Computed values

formula & symmetry & case & method & theoretical energy band gap [eV] \\
\hline
KCuCl2 & I-42d & +1.5% equibiaxial strain in (001) & DD-RSH-CAM & 5.23 \\
AgSc2AsSe2 & I-4m2 & - & DFT-PBEsol & 0.94 \\